{"formula": "amorphous InGaZnO4", "case": "H atom (no metal; nearest O at 1.99 and 2.55 Å; H at 0.774 Å) at an O vacancy holding two H (charge +1; as H2; the missing O was bonded to 2 In and 1 Ga; nearest metals In at 2.1 Å, Ga at 2.3 Å, In at 3.0 Å, Ga at 3.7 Å and Ga at 3.8 Å)", "xc": "DFT (r2SCAN)", "remark": "not checked against measurements; a learned potential made the glass; it may ionize in a larger cell; this form is never the stable one in HSE06", "¹H isotropic hyperfine parameter a [MHz]": 94, "smallest-magnitude eigenvalue of the ¹H hyperfine matrix [MHz]": 92.0, "intermediate-magnitude principal value of the ¹H hyperfine tensor [MHz]": 93.0, "largest-magnitude principal value of the ¹H hyperfine tensor [MHz]": 97.0}